formula; case; method; remark; CQ(⁷⁵As) [MHz]; net unpaired spin inside the atomic Voronoi polyhedron [electrons]
GaAs (gallium arsenide); Ga_As-As_Ga complex, charge -1, spin 1/2, about C3v symmetry, nucleus: As with 1 Ga at 2.49 Å and 3 As at 2.52 to 2.53 Å, part of the defect, 2.52 Å from the atom with the most spin; DD-PBE0 on HSE06 geometries; this charge is never the stable one; -166; 0.148